the magnesium hafnium vanadium nitride MgHfVN3 (P2_1/m) was studied in r2SCAN, where its bulk modulus equals 220 GPa.
Within r2SCAN+U, the nickel iridium oxide NiIr2O5 (C2/m) is found to have a density of 10.44 g/cm³, an energy above competing phases of 53 meV/atom and a states at Fermi level of 0.35 per eV per atom.
VSBr (P21/m) was studied in r2SCAN+rVV10, where its energy of formation equals -1.2 eV per atom.
the strontium vanadium antimonide Sr3VSb3 (Cmce) was studied in HSE06, where its energy of formation equals -0.9 eV per atom.
Within r2SCAN, HoCrCoSi2 (P4/nmm) is found to have a shear modulus of 93 GPa and a Young's modulus of 226 GPa.
α-Fe2O3 was studied in r2SCAN+U+rVV10, where its density equals 5.27 g/cm³ and its energy above competing phases equals -119 meV/atom. When it is measured, the density is 5.26 g/cm³ (α (hematite)).
KSr2LaFe2Os2O12 (P4/mmm) was studied in r2SCAN+U, where its density equals 7.12 g/cm³ and its energy above competing phases equals 37 meV/atom.
Within r2SCAN, O1-NiO2 is found to have a calculated band gap of 1.4 eV.